{"formula": "baddeleyite-type HfO₂", "case": "S–Ba complex (S(O)–Ba(Hf)), charge -1, spin 1/2, on the O site with 3 Hf at a mean 2.08 Å, about C1 symmetry, nucleus: Ba with 6 O at 2.36 to 2.61 Å and 1 S at 2.97 Å, part of the defect, 2.97 Å from the atom with the most spin", "xc": "PBEsol on HSE06 geometries", "remark": "this charge is never the stable one; the isotropic part lacks core polarization", "isotropic ¹³⁷Ba hyperfine coupling a [MHz]": 41.6, "axial ¹³⁷Ba hyperfine coupling b (A∥ = a + 2b) [MHz]": 19.8}